Simulation summary

Sr,W-codoped polar orthorhombic HfO2 (Pca2₁) with 3.12% Sr and 3.12% W on the cation sites, zero external stress, one Hf30SrWO64 SQS supercell, one domain, index 1 for the long axis and 3 for the polar axis, pointing along P relative to fluorite by r2SCAN (remark: not checked against measurements) → d33 -1.8 pm/V, d31 -6.6 pm/V, d32 -1.4 pm/V, d15 -4.4 pm/V, d24 7.0 pm/V, film piezoelectric modulus d33,f under substrate clamping, along c -3.82 pm/V
Si-doped polar orthorhombic Hf0.75Zr0.25O2 (Pca2₁) with Si on 3.12% of cation sites, zero external stress, one Hf23Zr8SiO64 SQS supercell, one domain, index 1 for the long axis and 3 for the polar axis, pointing along P relative to fluorite by PBEsol (remark: not checked against measurements) → d33 -2.2 pm/V, d31 -4.6 pm/V, d32 -1.8 pm/V, d15 -5.5 pm/V, d24 10.1 pm/V, film piezoelectric modulus d33,f under substrate clamping, along c -4.05 pm/V